| Formula | Case | Method | Remark | ¹⁷O quadrupolar coupling constant C_Q [MHz] | EFG asymmetry parameter η |
|---|---|---|---|---|---|
| amorphous oxide of In and Zn in the atomic ratio 2:1 | O atom (bonded to 4 In; 3.03 Å from the defect) at interstitial H (charge -1; as a hydroxyl; nearest metals Zn at 2.5 Å, In at 2.5 Å, Zn at 2.5 Å, In at 2.9 Å and Zn at 3.1 Å) | DFT-r2SCAN | such values missed their lab check; a learned potential made the glass; it may ionize in a larger cell; metals trap two of the electrons, and in HSE06 such forms are almost never as stable as charge +1 | 1.34 | 0.61 |